Computed values

Calculations on Bi on Si's site in GeSiS4 (space group I-4) with the study of a defect (r2SCAN, against HSE06's band edges, with one trapped carrier's self-interaction removed) yield a defect formation enthalpy at mid-gap EF under the growth conditions most favourable to the defect of 1.77 eV.
Calculations on BiIn₂₄Al₇N₃₂ (bismuth indium aluminum nitride) (space group No. 1) with r2SCANh yield a V/N of 14.3 Å^3/atom.
With HSE06, we obtain for Ca₂MnO₄ (calcium manganese oxide) (space group No. 64) a calculated VBM–CBM gap of 2.78 eV.
Calculations on TeSO4 (space group Cc) with HSE06 yield a calculated min. direct gap of 4.65 eV, a volumetric mass density of 3.97 g/cm³ and an E_compound − E_competing phases of 95 meV/atom.
Calculations on the Ti-V-Rh compound Ti₅VRh₆ (space group No. 71) with r²SCAN yield a V/N of 14.6 Å^3/atom.
Calculations on BaZn₂O₃ (barium zinc oxide) (space group No. 36) with r2SCAN for the defects, against the other code's G0W0 band edges yield a p-type Fermi-level pinning energy relative to the G₀W₀ valence band maximum of 0.90 eV and an n-type pinning energy below the G0W0 conduction band minimum of 0.22 eV.
With r²SCAN, we obtain for the (101) surface plane of Sr₄In₂N (strontium indium nitride) (space group No. 141) a r²SCAN adsorption energy E_ads of molecularly adsorbed N₂ of -0.60 eV.
With the study of a defect (r2SCAN+rVV10, against HSE06's band edges, with one trapped carrier's self-interaction removed), we obtain for P substituting for Se in In₂TeSe₄ (space group No. 87) a defect formation enthalpy at mid-gap EF under the growth conditions most favourable to the defect of 1.63 eV.